Computed values

tetragonal Cs$_2$Pb$_3$Te$_3$Cl$_2$ (space group #139); r2SCAN+rVV10; lowest zone-centre optical mode frequency -30 cm⁻¹; highest zone-centre phonon wavenumber with the longitudinal-optical (LO) correction 155 cm⁻¹
orthorhombic Ba$_2$P (space group #62); DFT-r2SCAN; ρ 4.79 g/cc; ΔE vs. competing phases 92 meV/atom; crystal binding energy relative to isolated atoms 3.43 eV per atom; N(E$_F$) 0.15 per eV per atom
CuCoMn₂O₆ (space group P1); r2SCAN+U; ρ 5.64 g/cc
tetragonal BaTeI (space group #129); r2SCAN+rVV10; formation enthalpy -1.75 eV per atom
trigonal RbNaAsH (space group #156); r2SCAN+rVV10; net magnetization 0.00 μ_B/atom
V3Re3OsSi (space group R-3m); DFT-PBEsol; net magnetization 0.00 μ_B/atom
BaBr2 (space group P4/n), temperature: 300; Boltzmann equation in r2SCAN+rVV10; direction-averaged lattice thermal conductivity κ$_L$ at 300 K from dispersion-corrected r2SCAN 0.67 W/(m·K); lowest principal lattice thermal conductivity at 300 K from the phonon Boltzmann equation with r2SCAN force constants 0.54 W/(m·K); max/min LTC anisotropy at 300 K (DFT-r2SCAN + BTE) 1.35; mean fractional phonon linewidth at T = 300 K from r²SCAN Boltzmann transport calculations 3.5 %; coherence fraction κ$_C$/(κ$_P$ + κ$_C$) at 300 K from r2SCAN BTE calculations 34 %
FrLaO2 (space group R-3m); DFT-r2SCAN; theoretical bandgap 2.97 eV